Calculated properties

| formula | functional | crystal density [g/cm^3] | ΔE vs. competing phases [meV per atom] | cohesive energy per atom [eV/atom] | DOS(E$_{F}$) [per eV per atom] |
|---|---|---|---|---|---|
| orthorhombic gadolinium nickelate | r2SCAN | 8.17 | -66 | 5.90 | 0.11 |